Calculated properties

Within DFT-r2SCAN, Co2VB4 (space group Immm) is found to have an a-axis length of 2.973 Å, a lattice constant b of 2.957 Å, a unit-cell parameter c of 12.22 Å, a density of 6.554 g/cc, an average nearest-neighbor distance of 1.903 Å and a V–neighbour distance averaged over the 12 closest atoms of 2.298 Å.

Within r2SCAN+SOC, the (100) surface of SrPd2Sb2 (space group P4/nmm) (11.6 Å film) is found to have a calculated band gap E_g of 0.00 eV. As measured, bulk SrPd2Sb2 (CaBe2Ge2 type, P4/nmm) has a band gap of 0 eV (a metal, no gap).